Computed values

Task: estimate the PBEsol on HSE06 geometries result for an O vacancy (charge 0; 5.9 Å into the monoclinic HfO2 from the interface; nearest its centre are Hf at 2.0 Å, Hf at 2.0 Å and Hf at 2.1 Å) in a stack of m-HfO<sub>2</sub>(001) on a-SiO<sub>2</sub> (remark: atoms' shifts narrowly missed their lab check; one small model of the interface).
Answer: average initial-state Hf 4f BE shift due to the defect for 2 atoms 2.0 Å from its center 0.00 eV, initial-state Hf 4f BE with the defect minus that without it, for one atom 2.1 Å from the defect center -0.26 eV, initial-state O 1s BE with the defect minus that without it, for one atom 2.4 Å from the defect center 0.21 eV, initial-state O 1s BE with the defect minus that without it, for one atom 2.6 Å from the defect center 0.11 eV, average initial-state O 1s BE shift due to the defect for 2 atoms 2.7 Å from its center 0.10 eV and initial-state O 1s BE with the defect minus that without it, for one atom 2.8 Å from the defect center 0.06 eV

Task: estimate the PBEsol on r2SCAN geometries result for F on O's site (1.8 Å into the amorphous HfO2 from the electrode's outer plane; nearest its centre are F at 0.0 Å, Al at 1.9 Å and Hf at 2.3 Å) in a stack of amorphous HfO2 between Ti3AlC(001) electrodes (remark: atoms' shifts narrowly missed their lab check; one small model of the interface; the stack's own moments are left out).
Answer: initial-state Hf 4f BE with the defect minus that without it, for one atom 3.5 Å from the defect center 0.02 eV, initial-state Hf 4f BE with the defect minus that without it, for one atom 3.7 Å from the defect center 0.15 eV and initial-state O 1s BE with the defect minus that without it, for one atom 3.7 Å from the defect center 0.05 eV

Task: estimate the PBEsol on HSE06 geometries result for an O vacancy with added Cl (charge -1; 0.6 Å into the orthorhombic Hf0.5Zr0.5O2 from the interface; nearest its centre are Cl at 0.0 Å, Zr at 2.4 Å and Hf at 2.5 Å) in a stack of o-phase Hf<sub>0.5</sub>Zr<sub>0.5</sub>O<sub>2</sub>(100) on an amorphous SiO<sub>2</sub> layer (remark: atoms' shifts narrowly missed their lab check; one small model of the interface; the alloy is an ordered stand-in).
Answer: initial-state Hf 4f BE with the defect minus that without it, for one atom 2.8 Å from the defect center 0.03 eV, defect-induced O 1s BE shift without final-state effects (mean of 2 atoms 2.9 Å from the defect center, lower signed value of the 2 site types there) -0.23 eV, initial-state O 1s core-level shift (CLS) in binding energy due to the defect for a single atom at 2.9 Å from its centre (higher in value of 2 inequivalent sites there) -0.08 eV, initial-state Si 2p BE with the defect minus that without it, for one atom 2.9 Å from the defect center -0.09 eV, defect-induced ΔE<sub>B</sub>(O 1s) (initial state, one atom 3.0 Å from the defect center, lower of 2 distinct values there) -0.46 eV and initial-state O 1s core-level shift (CLS) in binding energy due to the defect for a single atom at 3.0 Å from its centre (higher in value of 2 inequivalent sites there) -0.16 eV